DFT results

compound & system & method & remark & isotropic ¹⁹⁷Au hyperfine coupling a [MHz] & axial ¹⁹⁷Au hyperfine coupling b (A∥ = a + 2b) [MHz] \\
\hline
Si & (Au_Si + Cr_i) complex, charge 0, spin 3/2, about C3v symmetry, nucleus: Au with 4 Si at 2.32 to 2.50 Å and 1 Cr at 2.61 Å, part of the defect, 2.61 Å from the atom with the most spin & HSE06 & transition-metal guests' couplings missed their lab check; may be spin-contaminated; sensitive to the k-mesh; the orbital term is left out, and may be large & 20.7 & 3.72 \\